crystal	symmetry	case	measured	theory	remark	result
Sn4(C2O4)(PO4)2	P21/c	(104) surface	-	r²SCAN	-	surface energy 0.39 J/m2
Bi2Os2O7	Fd-3m	-	-	GGA-PBEsol	-	magnetic moment 0.00 μB/atom
hafnium nickel silicide HfNiSi2	P4/nmm	-	-	r²SCAN	the magnetic order is undecided	magnetic moment 0.00 μB/atom
1T-tantalum diselenide(0001) surface	-	-	-	vdW-DF-cx	-	surface energy 0.22 J/m2
hafnium bismuth telluride Hf4Bi3Te	Pmmn	-	-	r2SCAN+rVV10	-	magnetic moment 0.00 μB/atom
KSbO3-type Ru3Bi3O11	-	-	density 8.8 g/cm³ (Bi3GaSb2O11 type, directly measured, not X-ray density)	r²SCAN	-	density 9.10 g/cm³; energy above competing phases -7 meV/atom; cohesive energy 4.59 eV/atom; states at Fermi level 0.21 per eV per atom
potassium magnesium fluoride K3Mg2F7	I4/mmm	-	-	r²SCAN	-	shear modulus 34 GPa; Young's modulus 86 GPa
Rh-Au-Sn compound RhAuSn2	P-3m1	-	-	r²SCAN	-	bulk modulus 119 GPa
beta-silicon nitride	-	antisite Si on the N sublattice	-	the study of a defect (r2SCAN, against HSE06's band edges)	-	defect's formation energy in mid-gap, under the growth that favours it 5.09 eV
samarium palladium germanide Sm3Pd2Ge3	Cmcm	-	-	r²SCAN	-	volume 21.4 Å³/atom
Ba-Ga-Bi compound BaGaBi2	C2/c	-	-	r²SCAN	-	density 7.75 g/cm³; energy above competing phases 54 meV/atom; cohesive energy 2.94 eV/atom; states at Fermi level 0.42 per eV per atom
IrSi7O16	C2	-	-	r2SCAN0	-	volume 15.2 Å³/atom
yttrium arsenide Y4As3	I-43d	(110) surface plane	-	r2SCAN+D4	-	surface energy 1.16 J/m2
orthorhombic thulium orthoferrite	-	-	-	HSE06 (on a learned potential's structures, which DFT didn't relax again where its forces were small, with any size correction from that potential's own relaxations, and in HSE06's lattice)	-	migration barrier for interstitial Cu along the easiest path, by HSE06 0.588 eV
D022 titanium trialuminide(101) surface	I4/mmm	-	-	r²SCAN	-	surface energy 1.88 J/m2
ScF	R-3m	-	-	r²SCAN	-	volume 14.1 Å³/atom